## monoclinic CuPdCl6 (No. 12)
HSE06 results
calculated least direct gap: 1.28 eV

## Cs2MgBe2S4 (C2/m)
HSE06 results
calculated least direct gap: 3.81 eV
calculated band gap with spin-orbit coupling: 3.80 eV